thermal ALD of Rh on Rh(111) using sequential pulses of CpRh(cod), O2 and NH3, doses: 10 Pa for 2 s then 100 Pa for 10 s then 100 Pa for 10 s, with 5 s purges, cod: 1,5-cyclooctadiene / a mean-field microkinetic model on RPBE//rev-vdW-DF2 (worse than guessing on published processes) (remark: this model missed its lab check; the model has no sink for the precursor's carbon, so any that stays limits growth; no growth of Rh, with solid RhO2 favoured; that may be false, as this functional puts deposition too far uphill) / net Rh GPC at 100 °C 0.00 atoms/nm² / net Rh GPC at 200 °C 0.00 atoms/nm² / net Rh GPC at 300 °C 0.00 atoms/nm²